First-principles data

Q: What does r2SCAN meta-GGA give for In/Y co-substituted wurtzite AlN with cation-site fractions of 16.7% In and 16.7% Y (stress-free, one quasi-random Al32In8Y8N48 cell, single domain) (remark: the same calculation in r2SCAN+rVV10 missed its lab check)?
A: The piezoelectric modulus d33 is 9.1 pm/V, the piezoelectric modulus d31 is -4.0 pm/V, the piezoelectric modulus d15 is -4.9 pm/V and the substrate-clamped piezoelectric response d33,f along c is 5.83 pm/V.

Q: What does r2SCAN meta-GGA give for wurtzite ZnO with Si on 4.17% of the cation sites and compensating vacancies on 4.17% of the cation sites (stress-free, one quasi-random Zn44Si2O48 cell, single domain) (remark: the same calculation in r2SCAN+rVV10 missed its lab check)?
A: The piezoelectric modulus d33 is 11.6 pm/V, the piezoelectric modulus d31 is -5.8 pm/V, the piezoelectric modulus d15 is -13.0 pm/V and the substrate-clamped piezoelectric response d33,f along c is 5.99 pm/V.

Q: What does DFT-LDA give for Zn/Hf co-substituted wurtzite AlN with cation-site fractions of 8.33% Zn and 8.33% Hf (stress-free, one quasi-random Al40Zn4Hf4N48 cell, single domain) (remark: the same calculation in r2SCAN+rVV10 missed its lab check)?
A: The piezoelectric modulus d33 is 9.1 pm/V, the piezoelectric modulus d31 is -3.7 pm/V, the piezoelectric modulus d15 is -3.4 pm/V and the substrate-clamped piezoelectric response d33,f along c is 6.20 pm/V.

Q: What does HSE06 hybrid DFT give for polar orthorhombic ZrO2 (Pca21) with clustered Ce dopants on 12.5% of the cation sites (stress-free, Zr28Ce4O64 cell, single domain, axis 1 the long one and 3 along the polarization as counted from fluorite) (remark: not checked against measurements)?
A: The piezoelectric modulus d33 is -1.8 pm/V, the piezoelectric modulus d31 is -4.3 pm/V, the piezoelectric modulus d32 is -2.5 pm/V, the piezoelectric modulus d15 is -3.6 pm/V, the piezoelectric modulus d24 is 7.7 pm/V and the substrate-clamped piezoelectric response d33,f along c is -3.73 pm/V.

Q: What does r2SCAN meta-GGA give for Li/Ta co-substituted wurtzite GaN with cation-site fractions of 8.33% Li and 8.33% Ta (stress-free, one quasi-random Ga40Li4Ta4N48 cell, single domain) (remark: the same calculation in r2SCAN+rVV10 missed its lab check)?
A: The piezoelectric modulus d33 is 3.7 pm/V, the piezoelectric modulus d31 is -1.7 pm/V, the piezoelectric modulus d15 is -2.4 pm/V and the substrate-clamped piezoelectric response d33,f along c is 2.63 pm/V.

Q: What does DFT (PBEsol) give for HfO2 (polar orthorhombic Pca2₁) doped with Zn on 9.38% of the cation sublattice and charge-balanced by vacancies on 4.69% of O sites (stress-free, one quasi-random Hf29Zn3O61 cell, single domain, axis 1 the long one and 3 along the polarization as counted from fluorite) (remark: not checked against measurements)?
A: The piezoelectric modulus d33 is -2.0 pm/V, the piezoelectric modulus d31 is 1.1 pm/V, the piezoelectric modulus d32 is -2.2 pm/V, the piezoelectric modulus d15 is 2.8 pm/V, the piezoelectric modulus d24 is 13.3 pm/V and the substrate-clamped piezoelectric response d33,f along c is -2.44 pm/V.

Task: estimate the DFT (PBEsol) result for Pca2_1 ZrO2:Ge with 3.12% Ge on the cation sublattice and 1.56% uncompensated O vacancies on the O sublattice (stress-free, one quasi-random Zr31GeO63 cell, single domain, axis 1 the long one and 3 along the polarization as counted from fluorite) (remark: not checked against measurements).
Answer: piezoelectric modulus d33 -3.0 pm/V, piezoelectric modulus d31 -2.3 pm/V, piezoelectric modulus d32 -3.5 pm/V, piezoelectric modulus d15 -5.7 pm/V, piezoelectric modulus d24 9.7 pm/V and substrate-clamped piezoelectric response d33,f along c -4.82 pm/V

Q: What does HSE06 hybrid DFT give for polar orthorhombic (Pca21) ZrO2 with Sm on 12.5% of the cation sites and compensating vacancies on 3.12% of the O sites (stress-free, one quasi-random Zr28Sm4O62 cell, single domain, axis 1 the long one and 3 along the polarization as counted from fluorite) (remark: not checked against measurements; a more distorted form of the stress-free polar phase is lower)?
A: The piezoelectric modulus d33 is -1.1 pm/V, the piezoelectric modulus d31 is -1.1 pm/V, the piezoelectric modulus d32 is -2.0 pm/V, the piezoelectric modulus d15 is -0.9 pm/V, the piezoelectric modulus d24 is 10.6 pm/V and the substrate-clamped piezoelectric response d33,f along c is -2.03 pm/V.